First-principles data

Free holes in Cu2GaAlO4 in P-3m1 was studied in HSE06+SOC, where its Seebeck coefficient at 900 K and a carrier concentration of 1e+18 cm⁻³ equals 894 uV/K, its Seebeck coefficient at 900 K and a carrier concentration of 1e+19 cm⁻³ equals 696 uV/K, its Seebeck coefficient at 900 K and a carrier concentration of 1e+20 cm⁻³ equals 498 uV/K and its Seebeck coefficient at 900 K and a carrier concentration of 1e+21 cm⁻³ equals 297 uV/K.
Conduction-band electrons in CaZrV2O8 in I-4m2 was studied in r²SCAN+SOC, where its Seebeck coefficient at 900 K and a carrier concentration of 1e+18 cm⁻³ equals -637 uV/K, its Seebeck coefficient at 900 K and a carrier concentration of 1e+19 cm⁻³ equals -439 uV/K, its Seebeck coefficient at 900 K and a carrier concentration of 1e+20 cm⁻³ equals -247 uV/K and its Seebeck coefficient at 900 K and a carrier concentration of 1e+21 cm⁻³ equals -88 uV/K.
Within HSE06+SOC, free holes in C14H8Ag2N8 in P-1 is found to have a Seebeck coefficient at 900 K and a carrier concentration of 1e+18 cm⁻³ of 785 uV/K, a Seebeck coefficient at 900 K and a carrier concentration of 1e+19 cm⁻³ of 586 uV/K, a Seebeck coefficient at 900 K and a carrier concentration of 1e+20 cm⁻³ of 388 uV/K and a Seebeck coefficient at 900 K and a carrier concentration of 1e+21 cm⁻³ of 185 uV/K.
Within r²SCAN+SOC, electrons in AgCuTiTe3 in C2/m (remark: The undoped crystal's own electrons and holes change the coefficient by 10 μV/K or more up to 10¹⁹ per cm³ at 300 K, up to 10²⁰ at 600 K and up to 10²¹ at 900 K, and the second set's often at heavier doping and lower temperature too. Those values, of which some even have their sign reversed, hang on the gap, and on giving electrons and holes the same relaxation time. r2SCAN usually makes a gap too narrow. HSE06 gives these bands a gap of 0.46 eV) is found to have a Seebeck coefficient at 900 K and a carrier concentration of 1e+18 cm⁻³ of 39 uV/K, a Seebeck coefficient at 900 K and a carrier concentration of 1e+19 cm⁻³ of 35 uV/K, a Seebeck coefficient at 900 K and a carrier concentration of 1e+20 cm⁻³ of -12 uV/K and a Seebeck coefficient at 900 K and a carrier concentration of 1e+21 cm⁻³ of -83 uV/K.